First-principles data

Crystal	Symmetry	System	Functional	Result
ordered Zr0.5Ti0.5Se2	-	two-dimensional structure, under an in-plane biaxial strain of -1%	GFN1-xTB (tight binding)	strain-induced change in total energy 1.042 meV per atom; mean in-plane 2D stress (positive = tensile) -0.457 N/m
VZr2S3Se3	P3m1	-	vdW-DF-cx	DOS near EF (about ±0.2 eV) 0.262 states/eV per atom; near-EF spin polarization 63.97 %; largest single-site spin moment (m_max) 1.310 μ_B